Calculated properties

ordered TiSi₀.₅Ge₀.₅ (Pmmm, orthorhombic)
functional: WC
mean density of states in a window of roughly ±0.2 eV centred on EF: 0.610 states/eV per atom

ZrAl₂Sn (Pmm2, orthorhombic)
functional: MS2
mean density of states in a window of roughly ±0.2 eV centred on EF: 0.406 states/eV per atom

Hg₂AsBr (P3m1, trigonal)
functional: DFT-LDA
mean density of states in a window of roughly ±0.2 eV centred on EF: 0.144 states/eV per atom

SnSiGe2 (R3m), -0.5% biaxial strain in the (10-10) plane
functional: PW91
mean density of states in a window of roughly ±0.2 eV centred on EF: 0.039 states/eV per atom

GeV₂Te₄ (I4̄m2, tetragonal)
functional: GGA-PBEsol
mean density of states in a window of roughly ±0.2 eV centred on EF: 0.715 states/eV per atom
near-EF spin polarization: 95.22 %
largest on-site spin moment: 2.105 μB

Ag2As2S3Te3 (Cm), +1% biaxial strain in the (001) plane
functional: GGA-PBE
mean density of states in a window of roughly ±0.2 eV centred on EF: 0.345 states/eV per atom
strain energy Es: 0.273 meV atom⁻¹
mean in-plane stress (negative in compression): 0.247 GPa

NbMoCo₆ (P4/mmm, tetragonal)
functional: GGA-PBE
mean density of states in a window of roughly ±0.2 eV centred on EF: 0.921 states/eV per atom
near-EF spin polarization: 8.31 %
largest on-site spin moment: 0.285 μB

BaZrGe₂ (Pmn2₁, orthorhombic), +2% uniaxial strain along [010]
functional: DFT-LDA
mean density of states in a window of roughly ±0.2 eV centred on EF: 0.603 states/eV per atom
strain energy Es: 2.542 meV atom⁻¹
σ (uniaxial, tension positive): 1.808 GPa